Computed values

| formula | symmetry | case | functional | remark | surface energy σ [J/m2] |
|---|---|---|---|---|---|
| Ag2 F7 Sc1 Zn1 | Imm2, No. 44 | (013) surface plane | r²SCAN | - | 0.53 |
| Nb14 S5 | Pnma, No. 62 | (201) surface plane | r2SCAN+rVV10 | - | 2.06 |
| chalcopyrite ZnGeP2 | I-42d | (116) surface | r²SCAN | - | 0.97 |
| Co2 N1 Zr6 | P21/c, No. 14 | (001) surface plane, spin polarisation off | r²SCAN | - | 2.02 |
| Ca2 O3 Sc1 | Immm, No. 71 | (103) surface plane | r2SCAN+rVV10 | - | 0.91 |
| Y3SnC | Pm-3m | (210) surface | r²SCAN | - | 1.40 |
| Al1 Ge1 Re1 | I4mm, No. 107 | (001) surface plane | r²SCAN | may be polar | 2.06 |
| CuSi2P3 | Cc | (11-1) surface | r2SCAN+rVV10 | may be polar | 1.19 |
| τ-boride Zr2Ni21B6 | - | (100) surface plane, spin polarisation off | r²SCAN | - | 2.71 |
| Cs2 S4 Zn3 | Ibam, No. 72 | (001) surface plane | r²SCAN | may be polar | 1.06 |
| Ag16 Rh1 S16 Sn7 Te8 | P1, No. 1 | (100) surface plane | r2SCAN+rVV10 | - | 0.41 |
| half-Heusler ZrNiSn | F-43m | (110) surface, no spin | r²SCAN | - | 2.03 |
| Hf4 O1 | Cmce, No. 64 | (221) surface plane | r²SCAN | - | 2.01 |
| YCuTeSe | P21/c | (011) surface | r2SCAN+rVV10 | - | 0.68 |
| Au2 Ba1 Ga2 | Pnma, No. 62 | (001) surface plane | r²SCAN | - | 0.67 |
| C1 In1 Tb3 | Pm-3m, No. 221 | (111) surface plane | r²SCAN | - | 1.55 |